Calculated properties

Formula; Space group; Case; Method; Result
rhombohedral AlInSc₃N₅; R3m; at 6 GPa; rev-vdW-DF2; direction-averaged hole mass m_h (harmonic mean) 0.604 mₑ
trigonal AlIn₂P₂As; P3m1; +1.6% biaxial (0001) strain at constant perpendicular cell length; GGA-PBEsol; average electron effective mass 0.05 mₑ
rhombohedral Cd₄SnSe₄Te; R3m; (0001) biaxial strain, ε = +1.6%; r²SCAN; lattice strain perpendicular to the (0001) planes -1.472 %
tetragonal AgRaSCl; P4/nmm; -; GGA-PBEsol; "stiffness matrix element C13 35.96 GPa; stiffness matrix element C33 62.63 GPa; stiffness matrix element C44 19.61 GPa; Poisson's ratio (Voigt–Reuss–Hill average) 0.337; longitudinal sound velocity v_l (polycrystalline) 3.143 km s⁻¹; shear sound speed (polycrystalline) 1.560 km s⁻¹"